Crystal & Space group & Functional & Remark & net magnetic moment μ [Bohr magnetons per atom] \\
\hline
Zn$_3$Ag$_8$Si$_2$ & I$\bar{4}$3m & r2SCAN meta-GGA & - & 0.00 \\
Sc5Ni2Au3Sn3Bi2 & Imm2 & HSE06 hybrid DFT & - & 0.00 \\
AlGa$_5$Ba$_4$O$_{12}$Te & I$\bar{4}$ & r2SCAN meta-GGA & - & 0.00 \\
LaTlO$_3$ & P6$_3$cm & r2SCAN meta-GGA & - & 0.00 \\
Li4YMg12Al12 & I-43m & r2SCAN meta-GGA & - & 0.00 \\
Ta$_3$B$_8$ & P6/mmm & r2SCAN meta-GGA & - & 0.00 \\
ordered CoGa$_{0.5}$Al$_{0.5}$ & Fm$\bar{3}$m & r2SCAN meta-GGA & - & 0.00 \\
HfTeS & C2/m & DFT (PBEsol) & - & 0.00 \\
Cu$_2$Ca & P6$_3$/mmc & r2SCAN meta-GGA & - & 0.00 \\
IrZrCa$_2$Sr$_3$ & P4/nmm & r2SCAN meta-GGA & - & 0.09 \\
MoTi$_4$N$_4$ & I4/m & r2SCAN meta-GGA & - & 0.00 \\
Ni$_2$Co$_3$Fe$_3$ & R$\bar{3}$m & r2SCAN meta-GGA & - & 2.00 \\
Te$_2$Se & C2/m & r2SCAN+rVV10 & - & 0.00 \\
SrBa$_4$O$_4$ & I4/m & r2SCAN meta-GGA & the magnetic order is undecided & 0.05 \\
Hf2Ir5Be2In & P4/mbm & r2SCAN meta-GGA & - & 0.00 \\
CuYO$_2$ & P2/c & r2SCAN meta-GGA & - & 0.00 \\
Be$_2$Ni$_4$GeSi & P4/mmm & r2SCAN meta-GGA & - & 0.00 \\
BaZnOS & P63mc & r2SCAN meta-GGA & - & 0.00 \\
AuZnAgSiTe$_4$ & I$\bar{4}$ & r2SCAN+rVV10 & - & 0.00 \\
Mo$_3$Cu$_3$AsS$_3$ & R$\bar{3}$ & r2SCAN meta-GGA & - & 0.00 \\
Cs7Ag4 & C2/m & r2SCAN meta-GGA & - & 0.00 \\
Co2P & P-6 & r2SCAN meta-GGA & - & 0.00 \\
1T'-TaTe$_2$ & - & optB88-vdW & - & 0.00 \\
Bi$_3$Cd & Pm$\bar{3}$m & r2SCAN+rVV10 & - & 0.00 \\
CdCuKTe$_2$ & Pnma & r2SCAN meta-GGA & - & 0.00 \\
Na3In2Hf4N8F & P-3m1 & HSE06 hybrid DFT & - & 0.00 \\
Rh$_3$Fe$_8$Mn & Pmmm & r2SCAN meta-GGA & - & 2.45 \\
TlPO$_3$ & P2$_1$/c & r2SCAN meta-GGA & - & 0.00 \\
ordered Sc$_{0.5}$Al$_{0.5}$N & P3m1 & r2SCAN meta-GGA & - & 0.00 \\
Al$_2$CuNaTe$_4$ & C2 & r2SCAN+rVV10 & - & 0.00 \\
BeMgSiO$_4$ & R3 & r2SCAN meta-GGA & - & 0.00 \\
BaSrSi & Pnma & r2SCAN meta-GGA & - & 0.00 \\